How well do first-principles methods describe Gd2W2O9 (P21/c)?

Formation energy: expt.: -3795 kJ/mol, or -3.026 eV/atom (formation enthalpy, 298 K) | calculated: DFT (r2SCAN) -2.979 eV/atom; r2SCAN+U -2.941 eV/atom